Calculated properties

amorphous In-Ga mixed oxide with a molar In-to-Ga ratio of 1:1, O vacancy (charge +1; the missing O was bonded to 3 Ga; nearest metals Ga at 1.9 Å, Ga at 2.1 Å, Ga at 2.3 Å, Ga at 3.3 Å and In at 3.4 Å); DFT-HSE06 (remark: not checked against measurements; a learned potential made the glass; the structure isn't a minimum in HSE06; it may ionize in a larger cell); energy relative to the mean of the two neighbouring charge states (positive if this form is never stable) 0.82 eV
bare C54-TiSi2(001), reaction Hf(NMe2)4 → C8H23HfN4* + H* (by C-H scission; Hf(NMe2)4 = tetrakis(dimethylamido)hafnium) at a full inhibitor layer of acetylacetone (enol) (bound by Hacac → C5H7O2* + H*; 2.6 per nm²), 1.57 nm² cell; rev-vdW-DF2//r²SCAN+rVV10 (remark: not checked against measurements; other bonds change too; the slab has a lower form); reaction energy (from the separated reactants to the adsorbed products) -0.25 eV